Calculated properties

Sr6Sb3As (space group P21/c) by r2SCAN+rVV10 shifted to the HSE06 gap => principal refractive index at 589 nm (4° from a) 3.50, principal refractive index at 589 nm (axis nearly normal to the ab plane) 3.71, RI at 589 nm (along b) 3.89
monoclinic Nb3WSe8 (space group Cm, monoclinic) by r2SCAN+rVV10 => W-projected spin moment magnitude from a calculation with spin-orbit coupling 0.16 μ_B
HgPdIr2O6 (space group Cmmm) by r²SCAN => interband contribution to ε2 at 3 eV 8.4, interband contribution to ε2 at 5 eV 5.8
tetragonal SrCa2Ag2 (space group P4/mbm, tetragonal) by r²SCAN => cell volume per atom 30.6 Å^3/atom
orthorhombic CaCoSi3 (space group Cmmm, orthorhombic) by r²SCAN => interband contribution to ε2 at 3 eV 13, interband contribution to ε2 at 5 eV 9.6
hexagonal Sc6FeSb2 (space group P-62m, hexagonal) by r²SCAN => volume-normalized absorption cross section of a small nanosphere in water (400–700 nm) 17 μm²/μm³, volume-normalized absorption cross section of a small nanosphere in water (700–1350 nm) 6.3 μm²/μm³
monoclinic C14H8N2O4 (space group Pc, monoclinic) by r2SCAN+rVV10 => shear modulus G 4.1 GPa, E-modulus 11.1 GPa, Poisson coefficient 0.36, density 1.61 g cm⁻³, hydrostatic bulk modulus 12.7 GPa, universal anisotropy index A^U 2.7
tetragonal Mn3Fe (space group I4/mmm, tetragonal) by r²SCAN => mean imaginary dielectric constant ε₂ due to interband transitions at wavelengths of 800 to 2500 nm 35
tetragonal CrFe2Ir (space group I-4m2, tetragonal) by r²SCAN => shortest Cr–Fe bond length 2.62 angstrom, shortest Fe–Ir bond length 2.62 angstrom
Ba2CuMoO6 (space group C2/m) by r²SCAN => magnetization M 0.00 μ_B/atom
Ba4BiSn3O12 (space group Im-3m) by r²SCAN => D(EF) with spin-orbit interaction 0.14 per eV per atom
rhombohedral K2LiMoCl6 (space group R-3m, rhombohedral) by r2SCAN+U+rVV10 => magnetization M 0.00 μ_B/atom
cubic LaRhP (space group P213, cubic) by r²SCAN => ε′(633 nm) 7.4, ε2 at 633 nm 22
Li4NiGeO6 (space group C2) by r2SCAN+U => cell volume per atom 8.1 Å^3/atom
CaMg11Rh (space group C2/m) by r²SCAN => plasma frequency 4.31 eV, Fermi-surface rms average of vF 5.65 ×10⁵ m/s, ρ·λ 16.4 ×10⁻¹⁶ Ω m², minimum plasma frequency 4.02 eV, plasma frequency along the direction where it is highest 4.53 eV, ρλ along the most favorable axis 15.3 ×10⁻¹⁶ Ω m²
tetragonal Ti2MnGa2 (space group P4/mbm, tetragonal) by r²SCAN => volume-normalized absorption cross section of a small nanosphere in water (400–700 nm) 15 μm²/μm³, volume-normalized absorption cross section of a small nanosphere in water (700–1350 nm) 5.6 μm²/μm³